First-principles data

interstitial N at the coincidence interface of tetragonal MoSi2(110) with TiN(001) (Γ = 1/1.06 atoms/nm², 6:12 interface supercell, twisted by 1.7°, TiN lattice strained 2.7% and -3.8%) was studied in GGA-PBEsol (remark: the same calculation in r2SCAN missed its lab check; an idealized interface, with no sites tried inside the TiN), where its change in ideal work of separation per segregant atom, Rice-Wang thermodynamic model, segregant on the TiN fracture surface (negative if embrittling) equals 1.75 eV.

Nb at the Cu(111)/TiN(111) coincidence interface with Ti-terminated TiN (Γ = 1/0.66 atoms/nm², 4:3 interface supercell, twisted by 30°, TiN lattice strained -2.4% and -2.4%) was studied in GGA-PBEsol (remark: the same calculation in r2SCAN missed its lab check; an idealized interface, with no sites tried inside the TiN; the conductor would break within itself first), where its change in ideal work of separation per segregant atom, Rice-Wang thermodynamic model, segregant on the TiN fracture surface (negative if embrittling) equals 1.21 eV.

Within RPBE, Au at the coincidence interface of Mo(110) with bcc Ta(110) (one solute atom per 0.63 nm², matched at 9:8 surface cells, rotated by 19.5°, Ta strained by 1.1% and 1.1%) (remark: the same calculation in r2SCAN missed its lab check; an idealized interface, with no sites tried inside the Ta; an atom of the conductor has entered the other material) is found to have a solute-induced change in the work of separation per solute atom in the Rice-Wang model, solute on the Ta side after fracture (negative = embrittling) of -2.56 eV.

H_i at the (11-21) twin boundary in WC-type TaN (one segregated atom for every 0.66 nm² of boundary) was studied in RPBE (remark: not checked against measurements), where its Rice-Wang change in work of separation per solute atom, solute at its most stable site on either fracture surface (negative if embrittling) equals -1.67 eV.

Sc at the Σ5 (001) twist grain boundary in bcc Mo (one segregated atom for every 0.99 nm² of boundary) was studied in GGA-PBEsol (remark: only its sign in r2SCAN was checked against measurements), where its Rice-Wang change in work of separation per solute atom, solute at its most stable site on either fracture surface (negative if embrittling) equals -1.29 eV.

Ag substituting for Rh at the Σ3 (112)[1-10] symmetric tilt grain boundary in CsCl-type RhAl (one solute atom per 0.87 nm²) was studied in RPBE (remark: not checked against measurements), where its Rice-Wang change in work of separation per solute atom, solute at its most stable site on either fracture surface (negative if embrittling) equals -1.03 eV.

Ge segregated at the Σ5 (310)[001] symmetric tilt grain boundary in fcc Rh (one segregated atom for every 0.91 nm² of boundary) was studied in GGA-PBEsol (remark: only its sign in r2SCAN was checked against measurements), where its Rice-Wang change in work of separation per solute atom, solute at its most stable site on either fracture surface (negative if embrittling) equals -1.00 eV.

Within GGA-PBEsol, the Σ3 (111)[1-10] symmetric tilt CSL boundary in CsCl-type IrAl with Ir substituted by Co (one segregated atom for every 0.62 nm² of boundary) (remark: not checked against measurements; the fracture surfaces are metastable) is found to have a Rice-Wang change in work of separation per solute atom, solute at its most stable site on either fracture surface (negative if embrittling) of -0.25 eV.